Computed values

* 4H-SiC(000-1), with one H on each top C atom, after replacing 12.2 H per nm² by Br, 0.98 nm² cell: r2SCAN+rVV10 (remark: a rebuilt layer, which a real surface needn't reach; from a provisional projection; on the hexagonally stacked one of this polytype's two terraces) Br-Si ICOHP (avg.), added Br attached to 1 Si -7.31 eV, mean bromine–silicon bond order (ICOBI) for added bromine bound to 1 Si 0.96